* a single Bi adatom on Ir(100): transition-state theory on PBEsol with r2SCAN+rVV10's prefactor (remark: the same calculation in r2SCAN+rVV10 missed its lab check on barriers) rate constant k_hop(25 °C) per path, easiest direction 8.3e-05 s⁻¹, rate constant k_hop(100 °C) per path, easiest direction 0.16 s⁻¹, rate constant k_hop(250 °C) per path, easiest direction 880 s⁻¹, rate constant k_hop(400 °C) per path, easiest direction 100000 s⁻¹
* β-Si3N4(0001) with 6.0 NH2 and 6.0 NH per nm², reaction N-H* + N-Ti(OiPr)3* → (N)2Ti(OiPr)2* + iPrOH (later ligand exchange; following N-H* + Ti(OiPr)4 → N-Ti(OiPr)3* + iPrOH; the grafted Ti is bonded to one NH of the surface), 1.50 nm² cell: r2SCAN+rVV10 (remark: not checked against measurements; may be largely strain) reaction energy to the separated products 1.53 eV, surface reaction energy before desorption of the gaseous product 0.87 eV, desorption energy of the gaseous byproduct 0.66 eV
* O-precovered Ru(0001) (0.25 ML, hcp sites, 2×2), C atom (in CH3; bonded to 3 H, and to Ru of the surface) of the adsorbed product of the step InMe3 → InMe2* + Me*, coverage 0.99 per nm²: r2SCAN ΔSCF on r2SCAN+rVV10 geometries (remark: its lab check passed, but had no case like this; the product may have lower forms) C 1s BE (vs. E_F, one-point calibration to experiment) 283.15 eV
* non-polar orthorhombic (Pbcn) ZrO2 with Se on 3.12% of the anion sites, stress-free, Zr32O62Se2 cell: DFT (r2SCAN) (remark: not checked against measurements) energy above the polar orthorhombic phase (Pca2_1) 30.4 meV per formula unit